formula, space group, functional, lowest zone-centre optic mode frequency (negative when imaginary) [cm⁻¹]
ordered TaSi₀.₅Ge₀.₅, No. 26, PET-OMat-S (machine-learned potential), 75.05